rhombohedral IrLiF$_{6}$ in R-3
functional: r²SCAN and HSE06
static dielectric constant: 5

TiGe2 in Cmcm
functional: r2SCAN
resistivity at 300 K (a): 21 μΩ cm
resistivity at 300 K (b): 65 μΩ cm
resistivity at 300 K (c): 20 μΩ cm
measured: TiGe2 (Fddd): resistivity 20 μΩ cm